Computed values

r2SCAN+rVV10 predicts that Hf-site co-substituted SrHfO₃ perovskite (1 Ga + 1 Nb, 8-f.u. cell) (most stable configuration found, fully relaxed, P-1 symmetry, pseudocubic a ≤ b ≤ c) (remark: not checked against measurements) has an a-axis length of 4.040 Å, a b lattice parameter of 4.042 Å, a lattice parameter c of 4.048 Å, a V_cell/Z of 66.10 Å^3, an average cation–anion–cation bond angle between linked octahedra of 160.3 ° and a maximum deviation of the cell angles from 90° of 0.1 °. r2SCAN+rVV10 gives wurtzite-structure Al₀.₆₇Sc₀.₃₃N with 8.33% of its cation sites occupied by Ga ((0001) layer biaxially strained by +1%, one Al₂₈Sc₁₆Ga₄N₄₈ quasirandom cell, no configurational averaging) (remark: not checked against measurements) a cell length a of 3.299 Å and a lattice constant c of 4.955 Å. r2SCAN+rVV10 predicts that the 180° polarization domain wall on (10-10) in wurtzite-structure Ga₀.₇₅₀In₀.₂₅₀N (zigzag inversion domain boundary (IDB*), single random configuration of 216 sites) has a single-domain lattice parameter a of 3.266 Å and a c-axis lattice parameter (single domain) of 5.303 Å. LDA predicts that the rutile phase of TiO₂ ((111) film at -3% biaxial strain, space group Cm, the ideal rutile cell's axes a ≤ b) (remark: not checked against measurements) has an a-axis length of 4.455 Å, a b lattice parameter of 4.455 Å, a lattice parameter c of 2.933 Å, a V_cell/Z of 29.06 Å^3 and a maximum deviation of the cell angles from 90° of 2.1 °. r2SCAN+rVV10 predicts that wz-AlN:Zn,Zr with 8.33% Zn and 8.33% Zr as percentages of all cation sites ((0001) layer biaxially strained by +1%, one Al₄₀Zn₄Zr₄N₄₈ quasirandom cell, no configurational averaging) (remark: not checked against measurements) has a cell length a of 3.196 Å and a lattice constant c of 4.975 Å. r2SCAN gives Pt₃Ga (space group I4/mcm) (remark: the lattice has imaginary phonons at 295 K in one or more functionals) a cell length a of 5.496 Å and a lattice parameter c of 7.933 Å. Experiment gives it a = 5.492, c = 7.81 Å (γ1', SiU3 type). LDA predicts that wurtzite-structure AlN with 16.7% of its cation sites occupied by B ((0001) layer biaxially strained by +1%, one Al₄₀B₈N₄₈ quasirandom cell, no configurational averaging) (remark: not checked against measurements) has a cell length a of 3.032 Å and a lattice constant c of 4.781 Å. HSE06 predicts that wurtzite GaN with Zn on 4.17% of the cation sites and Ti on 4.17% of the cation sites (stress-free, one quasi-random Ga44Zn2Ti2N48 cell) (remark: not checked against measurements) has a cell length a of 3.193 Å and a lattice constant c of 5.180 Å.